Simulation summary

Crystal & System & Method & Remark & Result \\
\hline
gaseous Fe(CO)4(PF3)⁻ & doublet, anion of: tetracarbonyl(trifluorophosphine)iron & ωB97X-D3(BJ) & the ion is at best metastable & shortest Fe–C bond length (central atom to ligand) 1.773 Å; longest center-to-ligand Fe–C distance 2.064 Å; Fe–P separation 2.074 Å; smallest C–Fe–C bond angle 85 °; largest angle subtended at Fe by two C atoms 179 °; C-Fe-P bond angle (min.) 87 ° \\
gaseous Fe(chd)(CO)3 & name: tricarbonyl(1,3-cyclohexadiene)iron & ωB97X-D3(BJ) & - & shortest Fe–C bond length (central atom to ligand) 1.776 Å; longest center-to-ligand Fe–C distance 2.074 Å; smallest C–Fe–C bond angle 94 °; largest angle subtended at Fe by two C atoms 101 °; smallest C-Fe-chd angle 116 degrees; largest C-Fe-chd angle 121 degrees \\